Relaxed structures from a DFT study of interstitial C at the coincidence interface of Al3Sc(111) with N-terminated wurtzite AlN(000-1)

They can include metastable forms and reference structures, such as a clean host or a free molecule. Learned potentials proposed many of the starting structures, and made any amorphous part.

A periodic cell (Al133CN52Sc27), relaxed in r2SCAN with the first 42 atoms held:
213
Lattice="11.5584 0 0 -5.7792 10.0099 0 0.4357 -1.8215 26.6868" pbc="T T T"
Al 9.463 2.091 21.524
N 1.896 -0.734 21.646
N 5.02 0.044 21.645
N 8.093 0.797 21.587
N -0.288 1.554 21.588
N 5.932 3.157 21.632
N -2.54 3.924 21.591
N 0.586 4.606 21.641
N 3.678 5.422 21.628
N -1.651 6.96 21.646
N 4.521 8.515 21.634
N 2.839 2.342 21.706
N 6.767 6.238 21.708
N 1.432 7.695 21.701
Al 0.093 -0.245 22.242
Al 3.24 0.523 22.241
Al 6.345 1.363 22.238
Al 4.173 3.673 22.249
Al -1.172 5.153 22.244
Al 1.919 5.875 22.246
Al 4.947 6.727 22.242
Al -3.413 7.491 22.241
Al -0.34 8.261 22.237
Al 8.54 -0.987 22.253
Al 1.031 2.829 22.266
Al 7.252 4.425 22.26
Al 2.216 -0.417 24.783
Al 5.123 -0.433 24.786
Al 5.075 4.538 24.823
Al 2.209 4.629 24.821
Al -2.12 7.066 24.789
Al 3.72 7.064 24.816
Al 8.05 -0.421 24.884
Al 10.939 -0.405 24.853
Al 6.552 2.018 24.858
Al 0.74 2.106 24.886
Sc 3.612 2.074 24.883
Al 7.989 4.525 24.888
Al -0.712 4.599 24.859
Sc 6.587 7.032 24.88
Sc 0.801 7.121 24.885
Sc 9.444 2.069 24.973
Al 3.229 2.22 0.534
Al 4.668 4.716 0.521
Al 1.768 4.753 0.542
Al 0.322 7.241 0.524
Al 6.1 7.212 0.539
Al -3.995 9.743 0.535
Al -1.121 9.735 0.535
Al 1.805 9.734 0.541
Al 4.683 9.742 0.52
Sc 6.122 2.194 0.578
Al 9.024 2.22 0.578
Sc 0.359 2.253 0.577
Al 7.542 4.715 0.577
Al -1.114 4.752 0.579
Sc -2.586 7.242 0.58
Sc 3.224 7.235 0.578
Al 0.334 0.567 2.918
Sc 3.218 0.567 2.909
Al 6.112 0.557 2.927
Sc 9.006 0.555 2.922
Al -1.114 3.072 2.944
Al 1.776 3.074 2.915
Al 4.665 3.057 2.92
Al 7.556 3.058 2.946
Al -2.568 5.568 2.946
Sc 0.332 5.581 2.922
Al 3.213 5.573 2.925
Sc 6.095 5.561 2.918
Al -4.013 8.07 2.914
Al -1.12 8.075 2.927
Al 1.776 8.073 2.929
Al 4.662 8.066 2.922
Al 1.765 1.406 5.279
Al 4.665 1.398 5.288
Al 7.56 1.384 5.301
Al 10.434 1.394 5.299
Al 0.329 3.916 5.293
Sc 3.206 3.909 5.268
Al 6.098 3.895 5.3
Sc 8.995 3.906 5.347
Al -1.11 6.404 5.308
Al 1.77 6.405 5.309
Al 4.656 6.401 5.302
Al 7.533 6.402 5.283
Al -2.569 8.902 5.263
Sc 0.328 8.9 5.299
Al 3.215 8.902 5.304
Sc 6.1 8.902 5.268
Al 4.582 -0.256 7.647
Al 1.784 -0.21 7.629
Al 3.234 2.205 7.644
Sc 0.321 2.288 7.637
Sc -2.629 7.238 7.61
Al 7.527 -0.305 7.7
Al 10.445 -0.243 7.659
Sc 6.148 2.19 7.662
Al 9.004 2.223 7.708
Al 1.788 4.73 7.696
Al 4.671 4.706 7.666
Al 7.524 4.745 7.697
Al 0.287 7.229 7.715
Sc 3.222 7.232 7.687
Al 6.093 7.278 7.677
Al -1.125 4.758 7.754
Al 0.455 0.698 9.898
Al 4.7 2.865 9.899
Al -1.371 8.055 9.94
Al 2.022 2.981 10.014
Al 3.312 5.506 10.024
Al 4.664 8.156 10.044
Al -4.079 8.34 9.985
Al 5.915 0.322 10.067
Sc 8.904 0.559 10.098
Al -1.121 3.04 10.101
Al 7.572 3.065 10.082
Al -2.578 5.568 10.099
Sc 6.157 5.648 10.099
Al 1.761 8.005 10.066
Sc 0.357 5.498 10.192
C -1.448 6.632 11.497
Sc 3.212 0.654 11.949
Sc 0.103 -0.558 12.29
Al 6.398 1.593 12.341
Sc 3.875 3.847 12.296
Al -3.268 7.253 12.257
Sc -0.058 8.218 12.272
Al 9.345 2.191 12.437
Al 0.809 2.862 12.356
Al 7.345 4.365 12.449
Al 4.761 6.64 12.429
Al 2.992 8.869 12.447
Al -1.283 4.903 12.499
Al 2.047 6.182 12.456
N 3.248 0.546 14.138
N -3.395 7.434 14.203
N 6.376 1.332 14.284
N 0.986 2.856 14.306
N 0.145 -0.246 14.364
N 9.46 2.067 14.365
N 4.107 3.636 14.364
N 7.237 4.396 14.379
N -1.192 5.143 14.389
N 1.904 5.945 14.402
N 5.029 6.698 14.373
N -0.301 8.254 14.356
N 2.8 9.026 14.396
Al 1.957 -0.752 14.779
Al 5.012 0.05 14.79
Al 2.782 2.317 14.796
Al 5.886 3.124 14.849
Al 6.804 6.198 14.838
Al -1.625 6.958 14.839
Al 8.131 0.798 14.881
Al -0.32 1.549 14.862
Al -2.542 3.864 14.889
Al 0.589 4.652 14.871
Al 3.682 5.432 14.9
Al 1.468 7.74 14.894
Al 4.577 8.488 14.885
N 1.941 -0.752 16.703
N 5.009 0.051 16.714
N 2.79 2.317 16.714
N 6.81 6.212 16.745
N -1.653 6.964 16.746
N 8.128 0.811 16.807
N -0.322 1.57 16.792
N 5.904 3.116 16.755
N -2.537 3.869 16.812
N 0.586 4.641 16.774
N 3.688 5.423 16.796
N 1.455 7.732 16.786
N 4.573 8.494 16.782
Al 8.571 -1.011 17.298
Al 0.151 -0.249 17.257
Al 3.242 0.543 17.283
Al 6.328 1.327 17.284
Al 9.466 2.082 17.342
Al 1.039 2.85 17.286
Al 4.119 3.612 17.278
Al 7.226 4.414 17.281
Al -1.188 5.175 17.282
Al 1.905 5.936 17.309
Al 5.029 6.703 17.305
Al -3.418 7.474 17.299
Al -0.323 8.26 17.275
N 8.552 -1.023 19.198
N 0.146 -0.255 19.167
N 3.234 0.545 19.193
N 6.317 1.326 19.181
N 1.061 2.848 19.188
N 4.128 3.619 19.19
N 7.219 4.437 19.186
N -1.183 5.19 19.183
N 1.9 5.93 19.21
N 5.017 6.709 19.208
N -3.427 7.476 19.204
N -0.322 8.258 19.193
N 9.466 2.086 19.335
Al 1.913 -0.745 19.745
Al 5.004 0.035 19.743
Al 8.046 0.735 19.683
Al -0.21 1.534 19.681
Al 5.905 3.135 19.737
Al -2.563 3.993 19.681
Al 0.586 4.637 19.745
Al 3.682 5.418 19.732
Al -1.644 6.976 19.742
Al 4.558 8.499 19.737
Al 2.828 2.341 19.773
Al 6.778 6.223 19.775
Al 1.441 7.706 19.765

A periodic cell (Al133CN52Sc27), relaxed in r2SCAN with the first 42 atoms held:
213
Lattice="11.5584 0 0 -5.7792 10.0099 0 0.4357 -1.8215 26.6868" pbc="T T T"
Al 9.463 2.091 21.524
N 1.896 -0.734 21.646
N 5.02 0.044 21.645
N 8.093 0.797 21.587
N -0.288 1.554 21.588
N 5.932 3.157 21.632
N -2.54 3.924 21.591
N 0.586 4.606 21.641
N 3.678 5.422 21.628
N -1.651 6.96 21.646
N 4.521 8.515 21.634
N 2.839 2.342 21.706
N 6.767 6.238 21.708
N 1.432 7.695 21.701
Al 0.093 -0.245 22.242
Al 3.24 0.523 22.241
Al 6.345 1.363 22.238
Al 4.173 3.673 22.249
Al -1.172 5.153 22.244
Al 1.919 5.875 22.246
Al 4.947 6.727 22.242
Al -3.413 7.491 22.241
Al -0.34 8.261 22.237
Al 8.54 -0.987 22.253
Al 1.031 2.829 22.266
Al 7.252 4.425 22.26
Al 2.216 -0.417 24.783
Al 5.123 -0.433 24.786
Al 5.075 4.538 24.823
Al 2.209 4.629 24.821
Al -2.12 7.066 24.789
Al 3.72 7.064 24.816
Al 8.05 -0.421 24.884
Al 10.939 -0.405 24.853
Al 6.552 2.018 24.858
Al 0.74 2.106 24.886
Sc 3.612 2.074 24.883
Al 7.989 4.525 24.888
Al -0.712 4.599 24.859
Sc 6.587 7.032 24.88
Sc 0.801 7.121 24.885
Sc 9.444 2.069 24.973
Al 3.235 2.209 0.536
Al 1.772 4.741 0.543
Al 4.674 4.704 0.524
Al 0.328 7.228 0.522
Al 6.106 7.201 0.542
Al -3.989 9.732 0.533
Al -1.114 9.724 0.535
Al 1.813 9.723 0.538
Al 4.69 9.73 0.52
Sc 0.367 2.24 0.581
Sc 6.128 2.184 0.577
Al 9.031 2.208 0.576
Al -1.109 4.739 0.58
Al 7.546 4.704 0.577
Sc -2.582 7.23 0.579
Sc 3.23 7.22 0.578
Al 0.346 0.544 2.921
Sc 3.226 0.538 2.909
Al 6.122 0.534 2.914
Sc 9.022 0.531 2.917
Al -1.1 3.048 2.947
Al 1.788 3.05 2.927
Al 4.673 3.036 2.926
Al 7.568 3.037 2.944
Al -2.557 5.542 2.945
Al 3.226 5.545 2.929
Sc 6.107 5.54 2.922
Sc 0.342 5.556 2.923
Al -4.003 8.045 2.916
Al -1.111 8.05 2.918
Al 1.79 8.049 2.923
Al 4.672 8.04 2.923
Al 1.78 1.374 5.288
Al 4.68 1.367 5.264
Al 7.573 1.355 5.282
Al 10.461 1.366 5.301
Al 0.345 3.888 5.302
Sc 3.233 3.876 5.299
Al 6.114 3.881 5.309
Sc 9.003 3.871 5.349
Al -1.1 6.372 5.298
Al 1.786 6.375 5.306
Al 4.671 6.373 5.307
Al 7.548 6.371 5.294
Al -2.556 8.869 5.279
Sc 0.345 8.874 5.267
Al 3.234 8.874 5.3
Sc 6.115 8.864 5.27
Al 1.797 -0.268 7.646
Al 4.613 -0.319 7.626
Al 3.253 2.127 7.647
Sc 6.148 2.146 7.608
Sc -2.598 7.175 7.639
Al 7.534 -0.332 7.674
Al 10.472 -0.277 7.666
Al 9.01 2.174 7.695
Sc 0.353 2.261 7.664
Al -1.104 4.716 7.711
Al 1.823 4.702 7.7
Al 4.699 4.676 7.717
Al 0.313 7.198 7.657
Sc 3.228 7.214 7.685
Al 6.113 7.224 7.697
Al 7.546 4.686 7.757
Al 0.485 0.669 9.903
Al 4.81 2.827 9.939
Al -1.296 8.087 9.905
Al 5.918 0.342 9.98
Al 1.712 8.002 10.038
Al 4.679 8.16 10.025
Al -4.052 8.306 10.01
Sc 8.908 0.536 10.1
Al 2.088 2.993 10.07
Al 7.563 3.018 10.095
Al -1.126 3.055 10.084
Sc 0.384 5.465 10.097
Al -2.529 5.551 10.107
Al 3.29 5.562 10.067
Sc 6.164 5.603 10.195
C 6.081 3.46 11.501
Sc 3.156 0.482 11.948
Sc 0.052 -0.529 12.307
Al 6.464 1.575 12.268
Al 0.744 2.737 12.341
Sc 4.015 3.877 12.274
Al -3.373 7.294 12.339
Sc -0.006 8.429 12.276
Al -1.244 4.991 12.429
Al 1.929 6.208 12.434
Al 2.975 8.853 12.441
Al 9.433 2.182 12.456
Al 7.5 4.463 12.498
Al 4.732 6.728 12.458
N 3.23 0.559 14.137
N 6.372 1.379 14.224
N 0.985 2.866 14.281
N -3.426 7.46 14.281
N -0.312 8.284 14.338
N 8.565 -0.962 14.395
N 0.124 -0.234 14.386
N 9.464 2.086 14.389
N 4.107 3.649 14.358
N 7.249 4.429 14.387
N -1.197 5.177 14.353
N 1.893 5.948 14.374
N 5.001 6.707 14.403
Al 1.933 -0.732 14.8
Al 5.001 0.088 14.777
Al 2.779 2.335 14.787
Al 5.893 3.153 14.841
Al -1.636 6.987 14.834
Al 8.122 0.823 14.868
Al -0.323 1.561 14.874
Al -2.53 3.89 14.888
Al 0.579 4.662 14.854
Al 3.663 5.436 14.9
Al 6.782 6.217 14.867
Al 1.457 7.751 14.878
Al 4.557 8.503 14.9
N 1.932 -0.732 16.72
N 5.008 0.072 16.701
N 2.785 2.331 16.707
N 5.903 3.13 16.747
N -1.653 6.979 16.745
N 8.115 0.826 16.798
N -0.323 1.584 16.8
N -2.537 3.888 16.811
N 0.576 4.65 16.76
N 3.672 5.43 16.797
N 6.795 6.221 16.767
N 1.447 7.739 16.773
N 4.561 8.508 16.794
Al 8.558 -0.998 17.294
Al 0.143 -0.237 17.265
Al 3.237 0.558 17.283
Al 6.323 1.342 17.286
Al 9.46 2.095 17.336
Al 1.036 2.863 17.287
Al 4.114 3.623 17.274
Al 7.224 4.426 17.285
Al -1.19 5.191 17.285
Al 1.894 5.945 17.308
Al 5.014 6.712 17.309
Al -3.424 7.487 17.296
Al -0.327 8.274 17.27
N 8.544 -1.015 19.195
N 0.141 -0.248 19.172
N 3.234 0.554 19.193
N 6.313 1.334 19.181
N 1.06 2.857 19.188
N 4.126 3.625 19.187
N 7.217 4.441 19.189
N -1.185 5.197 19.184
N 1.894 5.937 19.208
N 5.009 6.715 19.211
N -3.429 7.482 19.204
N -0.325 8.268 19.189
N 9.462 2.092 19.332
Al 1.911 -0.739 19.744
Al 5.002 0.042 19.745
Al 8.043 0.742 19.683
Al -0.213 1.541 19.68
Al 5.903 3.142 19.739
Al -2.564 3.997 19.682
Al 0.583 4.643 19.747
Al 3.677 5.424 19.732
Al -1.647 6.984 19.741
Al 4.553 8.505 19.736
Al 2.827 2.348 19.773
Al 6.774 6.229 19.772
Al 1.436 7.713 19.765

A periodic cell (Al133CN52Sc27), relaxed in r2SCAN with the first 42 atoms held:
213
Lattice="11.5584 0 0 -5.7792 10.0099 0 0.4357 -1.8215 26.6868" pbc="T T T"
Al 9.463 2.091 21.524
N 1.896 -0.734 21.646
N 5.02 0.044 21.645
N 8.093 0.797 21.587
N -0.288 1.554 21.588
N 5.932 3.157 21.632
N -2.54 3.924 21.591
N 0.586 4.606 21.641
N 3.678 5.422 21.628
N -1.651 6.96 21.646
N 4.521 8.515 21.634
N 2.839 2.342 21.706
N 6.767 6.238 21.708
N 1.432 7.695 21.701
Al 0.093 -0.245 22.242
Al 3.24 0.523 22.241
Al 6.345 1.363 22.238
Al 4.173 3.673 22.249
Al -1.172 5.153 22.244
Al 1.919 5.875 22.246
Al 4.947 6.727 22.242
Al -3.413 7.491 22.241
Al -0.34 8.261 22.237
Al 8.54 -0.987 22.253
Al 1.031 2.829 22.266
Al 7.252 4.425 22.26
Al 2.216 -0.417 24.783
Al 5.123 -0.433 24.786
Al 5.075 4.538 24.823
Al 2.209 4.629 24.821
Al -2.12 7.066 24.789
Al 3.72 7.064 24.816
Al 8.05 -0.421 24.884
Al 10.939 -0.405 24.853
Al 6.552 2.018 24.858
Al 0.74 2.106 24.886
Sc 3.612 2.074 24.883
Al 7.989 4.525 24.888
Al -0.712 4.599 24.859
Sc 6.587 7.032 24.88
Sc 0.801 7.121 24.885
Sc 9.444 2.069 24.973
Al 3.241 2.22 0.535
Al 4.681 4.716 0.521
Al 1.778 4.753 0.539
Al 0.334 7.24 0.521
Al 6.113 7.212 0.542
Al -3.983 9.743 0.535
Al -1.108 9.734 0.533
Al 1.817 9.732 0.541
Al 4.696 9.741 0.523
Sc 6.136 2.195 0.575
Al 9.037 2.218 0.576
Sc 0.371 2.25 0.578
Al 7.554 4.715 0.578
Al -1.104 4.751 0.578
Sc -2.576 7.243 0.582
Sc 3.239 7.234 0.578
Al 0.359 0.563 2.927
Sc 3.246 0.56 2.908
Al 6.138 0.555 2.915
Sc 9.031 0.553 2.922
Al -1.089 3.07 2.946
Al 1.801 3.07 2.913
Al 4.689 3.057 2.916
Al 7.582 3.059 2.943
Al -2.544 5.567 2.948
Sc 0.353 5.581 2.917
Al 3.239 5.57 2.923
Sc 6.121 5.563 2.922
Al -3.989 8.068 2.927
Al -1.099 8.072 2.921
Al 1.805 8.071 2.924
Al 4.689 8.066 2.928
Al 1.799 1.403 5.263
Al 4.7 1.396 5.278
Al 7.59 1.385 5.292
Al 10.464 1.387 5.311
Al 0.362 3.914 5.283
Sc 3.244 3.905 5.265
Al 6.134 3.905 5.298
Sc 9.027 3.895 5.348
Al -1.09 6.41 5.299
Al 1.799 6.406 5.301
Al 4.687 6.404 5.304
Al 7.562 6.399 5.303
Al -2.536 8.899 5.287
Sc 0.368 8.906 5.268
Al 3.248 8.904 5.307
Sc 6.129 8.905 5.301
Al 4.657 -0.277 7.643
Al 1.853 -0.213 7.649
Al 3.289 2.188 7.624
Sc 6.185 2.204 7.635
Sc 0.388 2.284 7.612
Al 7.568 -0.287 7.695
Al 10.482 -0.236 7.718
Al -1.067 4.747 7.697
Al 1.842 4.722 7.673
Al 4.711 4.714 7.656
Al 7.567 4.726 7.711
Sc -2.593 7.217 7.664
Al 0.327 7.24 7.664
Sc 3.24 7.23 7.685
Al 6.117 7.269 7.7
Al 9.048 2.223 7.756
Al 0.466 0.779 9.941
Al 4.741 2.876 9.898
Al -1.284 8.133 9.899
Al 5.935 0.387 10.009
Al 2.065 2.986 9.98
Al 3.315 5.522 10.038
Al 1.699 8.013 10.02
Al -1.077 3.07 10.105
Al 7.551 3.066 10.105
Al -2.541 5.536 10.083
Sc 0.401 5.479 10.099
Sc 6.178 5.639 10.099
Al 4.64 8.111 10.069
Al -4.097 8.352 10.068
Sc 8.944 0.565 10.197
C -0.715 1.558 11.504
Sc 3.339 0.521 11.949
Sc 11.516 -0.431 12.284
Al 0.734 2.819 12.27
Sc 3.814 3.821 12.276
Al -3.21 7.301 12.326
Sc -0.019 8.348 12.293
Al 6.501 1.437 12.359
Al 7.406 4.447 12.428
Al 1.955 6.197 12.43
Al 4.763 6.612 12.435
Al 9.268 2.27 12.509
Al -1.287 5.087 12.45
Al 2.905 8.787 12.473
N 3.231 0.537 14.137
N 0.947 2.842 14.223
N 6.369 1.337 14.31
N 4.088 3.624 14.339
N -3.435 7.454 14.259
N 0.114 -0.239 14.379
N 9.431 2.08 14.4
N 7.222 4.408 14.351
N -1.215 5.171 14.382
N 1.882 5.925 14.375
N 5.004 6.697 14.375
N -0.312 8.259 14.363
N 2.793 9.018 14.428
Al 1.92 -0.743 14.791
Al 4.997 0.056 14.798
Al 2.753 2.307 14.773
Al 5.875 3.128 14.836
Al 0.561 4.643 14.844
Al 6.778 6.204 14.849
Al -1.646 6.978 14.849
Al 8.12 0.794 14.901
Al -0.349 1.553 14.865
Al -2.558 3.888 14.889
Al 3.66 5.421 14.884
Al 1.455 7.726 14.894
Al 4.564 8.485 14.902
N 1.923 -0.743 16.714
N 4.995 0.054 16.72
N 2.768 2.32 16.694
N 5.891 3.122 16.746
N 8.117 0.809 16.823
N -0.333 1.576 16.792
N -2.553 3.879 16.812
N 0.57 4.631 16.753
N 3.67 5.419 16.784
N 6.791 6.208 16.753
N -1.665 6.97 16.755
N 1.442 7.722 16.786
N 4.564 8.491 16.796
Al 8.558 -1.016 17.3
Al 0.137 -0.246 17.262
Al 3.226 0.547 17.283
Al 6.316 1.331 17.283
Al 9.453 2.088 17.34
Al 1.025 2.851 17.29
Al 4.104 3.611 17.269
Al 7.211 4.416 17.288
Al -1.199 5.179 17.279
Al 1.89 5.927 17.304
Al 5.012 6.697 17.308
Al -3.434 7.478 17.297
Al -0.334 8.261 17.279
N 8.543 -1.026 19.2
N 0.137 -0.253 19.171
N 3.227 0.549 19.193
N 6.309 1.329 19.181
N 1.055 2.85 19.188
N 4.12 3.618 19.184
N 7.212 4.436 19.19
N -1.188 5.19 19.181
N 1.892 5.926 19.206
N 5.007 6.705 19.21
N -3.436 7.476 19.204
N -0.327 8.26 19.195
N 9.46 2.089 19.335
Al 1.906 -0.744 19.744
Al 4.998 0.037 19.743
Al 8.04 0.736 19.68
Al -0.217 1.535 19.682
Al 5.898 3.135 19.738
Al -2.568 3.993 19.681
Al 0.579 4.637 19.747
Al 3.674 5.416 19.732
Al -1.651 6.977 19.74
Al 4.551 8.498 19.736
Al 2.822 2.342 19.774
Al 6.771 6.223 19.775
Al 1.434 7.704 19.764

A periodic cell (Al133CN52Sc27), relaxed in r2SCAN with the first 42 atoms held:
213
Lattice="11.5584 0 0 -5.7792 10.0099 0 0.4357 -1.8215 26.6868" pbc="T T T"
Al 9.463 2.091 21.524
N 1.896 -0.734 21.646
N 5.02 0.044 21.645
N 8.093 0.797 21.587
N -0.288 1.554 21.588
N 5.932 3.157 21.632
N -2.54 3.924 21.591
N 0.586 4.606 21.641
N 3.678 5.422 21.628
N -1.651 6.96 21.646
N 4.521 8.515 21.634
N 2.839 2.342 21.706
N 6.767 6.238 21.708
N 1.432 7.695 21.701
Al 0.093 -0.245 22.242
Al 3.24 0.523 22.241
Al 6.345 1.363 22.238
Al 4.173 3.673 22.249
Al -1.172 5.153 22.244
Al 1.919 5.875 22.246
Al 4.947 6.727 22.242
Al -3.413 7.491 22.241
Al -0.34 8.261 22.237
Al 8.54 -0.987 22.253
Al 1.031 2.829 22.266
Al 7.252 4.425 22.26
Al 2.216 -0.417 24.783
Al 5.123 -0.433 24.786
Al 5.075 4.538 24.823
Al 2.209 4.629 24.821
Al -2.12 7.066 24.789
Al 3.72 7.064 24.816
Al 8.05 -0.421 24.884
Al 10.939 -0.405 24.853
Al 6.552 2.018 24.858
Al 0.74 2.106 24.886
Sc 3.612 2.074 24.883
Al 7.989 4.525 24.888
Al -0.712 4.599 24.859
Sc 6.587 7.032 24.88
Sc 0.801 7.121 24.885
Sc 9.444 2.069 24.973
Al 3.247 2.208 0.535
Al 1.782 4.742 0.537
Al 4.685 4.704 0.518
Al 0.339 7.23 0.519
Al 6.118 7.202 0.537
Al -3.977 9.732 0.534
Al -1.104 9.724 0.536
Al 1.824 9.722 0.536
Al 4.701 9.729 0.52
Sc 0.377 2.24 0.574
Sc 6.14 2.182 0.574
Al 9.042 2.206 0.572
Al -1.098 4.741 0.572
Al 7.557 4.705 0.573
Sc -2.57 7.232 0.575
Sc 3.242 7.222 0.578
Al 0.366 0.544 2.919
Sc 3.252 0.542 2.913
Al 6.144 0.535 2.919
Sc 9.036 0.533 2.914
Al -1.08 3.047 2.934
Al 1.807 3.048 2.913
Al 4.698 3.034 2.919
Al 7.585 3.036 2.936
Al -2.536 5.546 2.931
Al 3.248 5.549 2.92
Sc 6.125 5.54 2.912
Sc 0.366 5.556 2.908
Al -3.982 8.047 2.913
Al 4.694 8.042 2.923
Al -1.087 8.052 2.917
Al 1.81 8.05 2.925
Al 1.813 1.372 5.275
Al 4.71 1.377 5.283
Al 7.601 1.356 5.293
Al 10.481 1.358 5.29
Al 0.377 3.885 5.28
Sc 3.257 3.872 5.268
Al 6.142 3.877 5.297
Sc 9.037 3.87 5.319
Al -1.068 6.368 5.269
Al 1.823 6.378 5.294
Al 4.701 6.375 5.304
Al 7.577 6.368 5.273
Al -2.522 8.872 5.27
Sc 0.37 8.876 5.287
Al 3.262 8.872 5.295
Sc 6.151 8.868 5.277
Al 1.857 -0.275 7.647
Al 10.495 -0.277 7.64
Sc 0.386 2.248 7.624
Sc -2.554 7.151 7.586
Al 0.372 7.151 7.616
Al 4.652 -0.303 7.666
Al 7.583 -0.318 7.678
Al 3.291 2.162 7.653
Sc 6.201 2.181 7.657
Al 9.061 2.199 7.693
Al -1.062 4.689 7.683
Al 1.868 4.683 7.679
Al 4.729 4.694 7.666
Al 7.587 4.699 7.696
Sc 3.266 7.21 7.707
Al 6.158 7.24 7.677
Al 0.532 0.632 9.847
Al -1.175 8.019 9.79
Al 4.747 2.892 9.916
Al 6.043 0.382 9.968
Al 2.046 2.976 10.033
Al -2.492 5.48 10.043
Al 3.356 5.519 10.036
Sc 8.988 0.525 10.07
Al -1.066 3.009 10.09
Al 7.619 3.038 10.149
Sc 0.422 5.432 10.092
Sc 6.228 5.665 10.107
Al 1.712 7.996 10.078
Al 4.748 8.152 10.05
Al -3.849 8.378 10.092
C -2.26 8.605 11.412
Sc 3.214 0.669 11.953
Sc -0.234 8.357 12.247
Sc 11.423 -0.298 12.297
Al 6.305 1.589 12.324
Sc 3.858 3.878 12.295
Al 9.373 2.232 12.439
Al 0.755 2.833 12.362
Al 7.449 4.436 12.439
Al -1.286 4.957 12.443
Al 1.947 6.182 12.423
Al 4.771 6.687 12.431
Al -3.27 7.139 12.355
Al 2.925 8.861 12.435
N 3.209 0.572 14.181
N 6.345 1.347 14.273
N 0.972 2.888 14.313
N -3.442 7.455 14.255
N 8.537 -0.974 14.384
N 0.11 -0.222 14.374
N 9.43 2.079 14.375
N 4.087 3.653 14.36
N 7.226 4.412 14.36
N -1.212 5.168 14.381
N 1.875 5.967 14.366
N 5 6.714 14.374
N -0.339 8.269 14.354
Al 1.919 -0.73 14.795
Al 4.972 0.069 14.803
Al 2.761 2.337 14.813
Al 5.871 3.143 14.841
Al 8.101 0.812 14.876
Al -0.343 1.582 14.873
Al -2.555 3.884 14.884
Al 0.564 4.677 14.869
Al 3.653 5.452 14.891
Al 6.771 6.208 14.853
Al -1.656 6.975 14.857
Al 1.425 7.756 14.887
Al 4.545 8.502 14.883
N 1.914 -0.738 16.718
N 4.991 0.062 16.723
N 2.774 2.336 16.727
N 5.889 3.129 16.749
N 8.107 0.821 16.804
N -0.338 1.587 16.798
N -2.553 3.884 16.811
N 0.569 4.659 16.773
N 3.663 5.436 16.788
N 6.784 6.216 16.755
N -1.672 6.977 16.759
N 1.434 7.74 16.782
N 4.549 8.507 16.78
Al 8.549 -1.001 17.297
Al 0.129 -0.236 17.26
Al 3.221 0.556 17.287
Al 6.311 1.339 17.285
Al 9.447 2.094 17.34
Al 1.024 2.868 17.29
Al 4.104 3.627 17.278
Al 7.211 4.422 17.287
Al -1.204 5.187 17.286
Al 1.887 5.949 17.314
Al 5.006 6.714 17.306
Al -3.441 7.485 17.301
Al -0.34 8.271 17.282
N 8.54 -1.017 19.197
N 0.133 -0.248 19.169
N 3.224 0.553 19.197
N 6.307 1.334 19.182
N 1.051 2.858 19.191
N 4.121 3.629 19.19
N 7.21 4.441 19.19
N -1.193 5.195 19.186
N 1.891 5.937 19.213
N 5.004 6.716 19.207
N -3.439 7.481 19.206
N -0.331 8.264 19.197
N 9.456 2.092 19.334
Al 1.903 -0.74 19.745
Al 4.995 0.041 19.744
Al 8.037 0.742 19.683
Al -0.219 1.541 19.68
Al 5.897 3.141 19.739
Al -2.571 3.996 19.683
Al 0.577 4.643 19.747
Al 3.673 5.425 19.734
Al -1.654 6.981 19.742
Al 4.548 8.505 19.738
Al 2.821 2.349 19.772
Al 6.768 6.228 19.774
Al 1.431 7.712 19.767
